DFT results

formula  space group  case  experimental value  functional  remark  E$_{surf}$ [J/m^2]
α-LiBi(110) slab  -  7.1-Å-thick slab  -  DFT-r2SCAN  -  0.43
rock salt cadmium monoxide(001) slab  -  9.4-Å-thick slab  CdO (Fm-3m): mean surface energy 0.5 J/m² (rough surface enthalpy from heat of dissolution of powder, heat of solution calorimetry)  DFT-PBEsol  -  0.68
rhombohedral CsLuS$_{2}$(11$\bar{2}$0) slab  R$\bar{3}$m, rhombohedral  4.0-Å-thick slab  -  DFT-PBE  -  0.28
CoCuAl  F-43m  (110) surface, 3.9 Å film  -  DFT (LDA)  doubtful: it includes the strain energy of another functional's geometry  1.58
gallium monophosphide (GaP)  -  (110) face, 15.6-Å-thick slab  surface energy 1.9 J/m² (zinc-blende, (110) face)  DFT-PBE  -  0.75
orthorhombic Pd$_{2}$Ga(010) slab  Pnma, orthorhombic  4.1-Å-thick slab  -  DFT-PBE  -  1.34
WP2  Cmc21  (010) surface, 22.3 Å film  -  DFT-PBE  doubtful: it includes the strain energy of another functional's geometry  1.42
wurtzite InN  P63mc  (11-20) surface, 7.2 Å film  -  DFT-r2SCAN  -  1.51
tetragonal RbTlO(100) slab  P4/nmm, tetragonal  7.6-Å-thick slab  -  DFT-PBE  doubtful: it includes the strain energy of another functional's geometry  0.14
zinc-blende CdTe  F-43m  (110) surface, 6.9 Å film  -  PET-OMAD-S (machine-learned potential)  -  0.28
platinum (Pt)  -  (111) face, 11.5-Å-thick slab  Pt (Fm-3m): mean surface energy 2.28 J/m² (solid at melting point)  EAM (force field)  -  1.44
VNiSi  F-43m  (110) surface, 7.8 Å film  -  WC  doubtful: it includes the strain energy of another functional's geometry  2.30
C49 zirconium disilicide(110) slab  -  3.6-Å-thick slab  -  DFT-r2SCAN  doubtful: it includes the strain energy of another functional's geometry  1.97
hexagonal Mo$_{3}$TlTe$_{3}$(0001) slab  P6$_{3}$/m, hexagonal  9.2-Å-thick slab  -  SevenNet-l3i5 (machine-learned potential)  -  0.58
GeSc2SeTe3  Imm2  (010) surface, 5.7 Å film  -  DFT (LDA)  -  0.37
orthorhombic Fe$_{2}$CoCu(110) slab  Pmmm, orthorhombic  4.0-Å-thick slab  -  SevenNet-0 (machine-learned potential)  -  1.69
trigonal InGaAlN$_{3}$(11$\bar{2}$0) slab  P3m1, trigonal  6.5-Å-thick slab  -  DFT-PBEsol  -  1.62
rhombohedral ScZnAlO$_{4}$(11$\bar{2}$0) slab  R3m, rhombohedral  8.0-Å-thick slab  -  DFT-PBEsol  -  1.24
rhombohedral PbSnSSe(11$\bar{2}$0) slab  R3m, rhombohedral  8.4-Å-thick slab  -  MACE-MPA-0 (machine-learned potential)  -  0.14
hexagonal AgIn(11$\bar{2}$0) slab  P$\bar{6}$m2, hexagonal  11.1-Å-thick slab  -  vdW-DF-cx  doubtful: it includes the strain energy of another functional's geometry  0.76
orthorhombic Au$_{2}$InSn(100) slab  Pmn2$_{1}$, orthorhombic  6.1-Å-thick slab  -  DFT-PBEsol  -  0.77
cubic disilicon carbide (Si$_{2}$C)  Fd$\bar{3}$m, cubic  (001) face, 6.1-Å-thick slab  -  PET-OMAD-S (machine-learned potential)  -  0.88
AgCuGa2O4  P-6m2  (11-20) surface, 4.5 Å film  -  DFT-PBEsol  -  1.12
trigonal TaNbC$_{2}$(10$\bar{1}$0) slab  P$\bar{3}$m1, trigonal  16.2-Å-thick slab  -  DFT-PBE  doubtful: it includes the strain energy of another functional's geometry  2.02
tetragonal CaPd$_{2}$Ge$_{2}$(100) slab  I4/mmm, tetragonal  4.4-Å-thick slab  -  DFT-PBE  -  0.88
trigonal TaNbCN(11$\bar{2}$0) slab  P3m1, trigonal  7.5-Å-thick slab  -  DFT-PBE  -  2.71
monoclinic CuGaSSe(010) slab  Cc, monoclinic  11.5-Å-thick slab  -  DFT (LDA)  doubtful: it includes the strain energy of another functional's geometry  0.59
PbSn3O8  Cmmm  (100) surface, 3.4 Å film  -  PBE+D3  doubtful: it includes the strain energy of another functional's geometry  1.69
Pt2Si  I4/mmm  (100) surface, 4.0 Å film  -  PET-OMat-S (machine-learned potential)  -  1.47
B1 zirconium(III) nitride(001) slab  -  11.5-Å-thick slab  -  DFT-PBE  -  1.37
Co  Fm-3m  (110) surface, 3.7 Å film  Co (Fm-3m): mean surface energy 1.95 J/m² (solid at melting point)  MEAM (force field)  -  2.26
hcp copper(10$\bar{1}$0) slab  P6$_{3}$/mmc, hexagonal  6.6-Å-thick slab  Cu (Fm-3m): mean surface energy 1.73 J/m²  DFT-PBEsol  -  1.67